- MgZnO2 (Pmc2₁) containing 6.6×10²⁰ cm⁻³ Sb dopants on Zn sites (Sb occupancy of 3.12% of the Zn sites), ordered alloy host, neutral periodic dopants, undoped r2SCAN lattice kept, Wyckoff site symmetry m, no SOC: TASK on r2SCAN geometries (remark: the same calculation in HSE06 missed its lab check; another form is close in energy, and other methods may prefer it) Fermi level relative to the valence band maximum 4.463 eV, shift of the absorption edge to higher energy 0.691 eV, electron conductivity effective mass 0.551 m₀, bare plasma frequency ωp 1.29 eV
- ZnO (P63mc) with V on 6.25% of the Zn sites (2.6×10²¹ cm⁻³), periodic array of neutral dopants, at the undoped r2SCAN lattice, no spin-orbit coupling: TASK on r2SCAN geometries (remark: the same calculation in HSE06 missed its lab check; the band is ill-defined, so it's taken as rigid; the Fermi level is uncertain; dopant states pin the Fermi level, so the carrier count is an estimate) Fermi level relative to the valence band maximum 3.553 eV, shift of the absorption edge to higher energy 1.670 eV
- α-Ga2O3 (R-3c) with Nb on 6.25% of the Ga sites (2.6×10²¹ cm⁻³), periodic array of neutral dopants, at the undoped r2SCAN lattice, no spin-orbit coupling: r2SCAN meta-GGA (remark: the same calculation in HSE06 missed its lab check; the band is ill-defined, so it's taken as rigid; dopant states pin the Fermi level, so the carrier count is an estimate) Fermi level relative to the valence band maximum 4.062 eV
- Ti-doped Zn2SnO4 (P4122), 6.25% Ti_Zn, 1.5×10²¹ cm⁻³, neutral impurity under periodic boundary conditions, site surrounded by 6 O, site-symmetry group 2, cell held at the undoped r2SCAN lattice, without spin-orbit coupling: TASK on r2SCAN geometries (remark: the same calculation in HSE06 missed its lab check; the Fermi level is uncertain) Fermi level relative to the valence band maximum 4.191 eV, shift of the absorption edge to higher energy 1.296 eV
- GaAlAs2 (P-4m2) doped with sulfur to 6.8×10²⁰ cm⁻³ (3.12% of the arsenic sites), ordered alloy, neutral dopants in a periodic supercell, undoped r2SCAN lattice parameters, without SOC: r2SCAN meta-GGA (remark: the same calculation in HSE06 missed its lab check; the sampled k-points may miss some valleys) Fermi level relative to the valence band maximum 1.891 eV, shift of the absorption edge to higher energy 0.377 eV, electron conductivity effective mass 0.338 m₀, bare plasma frequency ωp 1.67 eV
- BP (F-43m) with Te on 3.12% of the P sites (1.3×10²¹ cm⁻³), periodic array of neutral dopants, at the undoped r2SCAN lattice, no spin-orbit coupling: r2SCAN meta-GGA (remark: the same calculation in HSE06 missed its lab check) Fermi level relative to the valence band maximum 1.662 eV, electron conductivity effective mass 0.416 m₀, bare plasma frequency ωp 2.11 eV